First-principles data

Calculations on the (10-11) surface of AgCu8 [R-3] (11.3 Å film) with PBEsol yield a work function φ of 4.43 eV.

With PBEsol, we obtain for Nb₂S(100) [P4/nmm, No. 129] (film thickness 5.0 Å) a work function φ of 3.86 eV.

With N12, we obtain for a (100) film of CaPd2InGa (about 9 Å thick (on the ordered crystal's own axes), with Al for the outermost Ga) a work function φ of 3.53 eV.

With r²SCAN+rVV10, we obtain for La₆RhCo₂(112̄0) [P3̄1m, No. 162] (film thickness 3.5 Å) a work function φ of 2.83 eV.

With HISS, we obtain for hexagonal Ti₃Sn(101̄1) (film thickness 6.9 Å) a work function φ of 3.43 eV.

Calculations on WPd₄Au(110) [Pmmm, No. 47] (film thickness 9.1 Å) with r²SCAN+D3(BJ)-ATM+SOC yield a work function φ of 5.02 eV.

Calculations on the (100) surface of ScPdAg [I4mm] (8.5 Å film) with HSE06 yield a work function φ of 3.67 eV.

Calculations on Mo₂Si₃C₅(010) [Imm2, No. 44] (film thickness 22.9 Å) with r2SCAN yield a work function φ of 5.16 eV.

With HSE06, we obtain for Sc₂PdAu(110) [P4/mmm, No. 123] (film thickness 7.0 Å) a work function φ of 3.48 eV.

Calculations on AgAuSn(110) [F4̄3m, No. 216] (film thickness 13.6 Å) with HSE06 yield a work function φ of 4.44 eV.

Calculations on Y₃Te₂Se(001) [I4/mmm, No. 139] (film thickness 9.1 Å) with GAM (remark: doubtful) yield a work function φ of 3.10 eV.

With rev-vdW-DF2, we obtain for Ti₃Ta(100) [Imm2, No. 44] (film thickness 5.6 Å) a work function φ of 3.47 eV.

With r²SCAN+rVV10, we obtain for Ru₃CoAl₄(100) [I4/mmm, No. 139] (film thickness 6.2 Å) a work function φ of 4.92 eV.

Calculations on a (112̄0)-cut slab of RbPdF₆ (~8 Å thick, indexed on the ordered crystal's axes, outermost F replaced by Cl) with GAM yield a work function φ of 7.14 eV.

Calculations on LaNiAs₂(100) [P4/nmm, No. 129] (film thickness 9.9 Å) with PBEsol yield a work function φ of 3.78 eV.

With r²SCAN+SOC, we obtain for the (110) surface of In2GeSTe2 [I4mm] (8.9 Å film) (remark: doubtful: the cell's symmetry or starting geometry may have kept it from a lower structure) a work function φ of 4.34 eV.

Calculations on the point defect Si(Ga) (next to 1 Ga, 1 S and 2 Te) in a sheet of Ga₂TeS (1/16 substitution) with r2SCAN (remark: doubtful) yield a work function φ of 3.60 eV.

Calculations on AgSn₂Bi(001) [P2₁/m, No. 11] (film thickness 11.1 Å) with TASK yield a work function φ of 3.82 eV.

With r2SCAN, we obtain for Sr₃Al₂SnGe(100) [Imm2, No. 44] (film thickness 6.5 Å) a work function φ of 3.13 eV.

Calculations on the (100) surface of V4Ru4Ir5 [I4/m] (14.5 Å film) with r2SCAN yield a work function φ of 4.62 eV.

Calculations on PtAgCu₂(112̄0) [R3̄m, No. 166] (film thickness 4.1 Å) with r2SCAN yield a work function φ of 4.60 eV.

Calculations on Ni₃Fe(0001) [P6₃/mmc, No. 194] (film thickness 6.0 Å) with PBEsol yield a work function φ of 5.21 eV.

With LDA, we obtain for CaAu₄Ag₂(101) [I4/mmm, No. 139] (film thickness 8.5 Å) a work function φ of 4.97 eV.

Calculations on Mn₄AlSnC₂(112̄0) [P6̄m2, No. 187] (film thickness 4.4 Å) with HSE06 (remark: not the ground state; doubtful) yield a work function φ of 3.96 eV.

Calculations on the point defect I(Se) (next to 1 Nb and 2 Zr) in a sheet of Zr₂NbSe₆ (1/18 substitution) with MS0 (remark: doubtful) yield a work function φ of 4.95 eV.

With PBEsol, we obtain for a (100)-cut slab of Au₂Cu₈Si (around 13 Å in thickness, indices relative to the ordered structure's axes) a work function φ of 4.75 eV.

Calculations on Zr₄CoPt(101) [P4/mcc, No. 124] (film thickness 6.2 Å) with PBEsol yield a work function φ of 3.75 eV.

With r²SCAN+D4, we obtain for LaAu₄AgGa₂(112̄0) [R3̄m, No. 166] (film thickness 8.9 Å) a work function φ of 4.20 eV.

Calculations on NbMo₄(100) [I4/m, No. 87] (film thickness 10.6 Å) with HSE06 yield a work function φ of 4.21 eV.

With r2SCAN, we obtain for Sc₄Co₂Au(0001) [R3̄m, No. 166] (film thickness 7.1 Å) a work function φ of 2.70 eV.

With r2SCAN, we obtain for Mg₃Pd₂In(110) [P4/mmm, No. 123] (film thickness 8.7 Å) a work function φ of 4.04 eV.

Calculations on Ba₂Pt₆AlP(112̄0) [R3̄m, No. 166] (film thickness 6.5 Å) with WC yield a work function φ of 4.17 eV.